Computed values

We ran PBEsol on r²SCAN geometries on vacancy-mediated migration of Sc in titanium carbide (Fm$\bar{3}$m) (on Ti's site, paired with a vacancy of Ti) (remark: the same calculation in r2SCAN missed its lab check; an upper bound; a lower path may be missing) and found that its activation energy of diffusion at a fixed vacancy concentration is 6.13 eV.
We ran RPBE on r²SCAN geometries on vacancy-mediated migration of Ga in molybdenum phosphide (P$\bar{6}$m2) (on P's site, paired with a vacancy of P) (remark: the same calculation in r2SCAN missed its lab check) and found that its activation energy of diffusion at a fixed vacancy concentration is 1.81 eV.
We ran r2SCAN meta-GGA on Au migration by the vacancy mechanism in MoC (P-6m2) (on C's site, paired with a vacancy of C) (remark: this method missed its lab check; an upper bound) and found that its activation energy of diffusion at a fixed vacancy concentration is 2.39 eV.
When vacancy-mediated migration of K in RuTi (Pm$\bar{3}$m) (on Ti's site, paired with a vacancy of Ti) is calculated with RPBE on r²SCAN geometries (remark: the same calculation in r2SCAN missed its lab check; may not be converged with the cell's size; an upper bound), the activation energy of diffusion at a fixed vacancy concentration is 2.37 eV.
We ran r2SCAN meta-GGA on vacancy-mediated migration of K in Ti$_{2}$AlC (P6$_{3}$/mmc) (on Al's site, paired with a vacancy of Al) (remark: this method missed its lab check; a structure wasn't relaxed in its final electronic state) and found that its activation energy of diffusion at a fixed vacancy concentration is 0.49 eV.
We ran RPBE on r²SCAN geometries on V migration by the vacancy mechanism in NbSi2 (P6222) (on Nb's site, paired with a vacancy of Nb) (remark: the same calculation in r2SCAN missed its lab check; an upper bound) and found that its activation energy of diffusion at a fixed vacancy concentration is 4.62 eV.
When vacancy-mediated migration of Zr in vanadium nitride (P$\bar{6}$m2) (on V's site, paired with a vacancy of V) is calculated with RPBE on r²SCAN geometries (remark: the same calculation in r2SCAN missed its lab check; a structure wasn't relaxed in its final electronic state), the activation energy of diffusion at a fixed vacancy concentration is 1.78 eV.
When vacancy-mediated migration of Re in tantalum diboride (P6/mmm) (on Ta's site, paired with a vacancy of Ta) is calculated with PBEsol on r²SCAN geometries (remark: the same calculation in r2SCAN missed its lab check), the activation energy of diffusion at a fixed vacancy concentration is 5.16 eV.
When vacancy-mediated migration of Ca in ScAl (Pm$\bar{3}$m) (on Sc's site, paired with a vacancy of Sc) is calculated with optB86b-vdW on r²SCAN geometries (remark: the same calculation in r2SCAN missed its lab check; the whole cell distorts, so it may depend on the cell's size; an upper bound), the activation energy of diffusion at a fixed vacancy concentration is 1.58 eV.
We ran PBEsol on r²SCAN geometries on vacancy-mediated migration of Ag in Ti$_{2}$AlN (P6$_{3}$/mmc) (on Al's site, paired with a vacancy of Al) (remark: the same calculation in r2SCAN missed its lab check) and found that its activation energy of diffusion at a fixed vacancy concentration is 0.81 eV.
When vacancy-mediated migration of Li in OsAl (Pm$\bar{3}$m) (on Al's site, paired with a vacancy of Al) is calculated with RPBE on r²SCAN geometries (remark: the same calculation in r2SCAN missed its lab check; a lower, disordered structure isn't counted; a lower path may be missing), the activation energy of diffusion at a fixed vacancy concentration is 2.82 eV.
When vacancy-mediated migration of Ca in tungsten carbide (P$\bar{6}$m2) (on W's site, paired with a vacancy of W) is calculated with PBEsol on r²SCAN geometries (remark: the same calculation in r2SCAN missed its lab check; may not be converged with the cell's size), the activation energy of diffusion at a fixed vacancy concentration is 3.01 eV.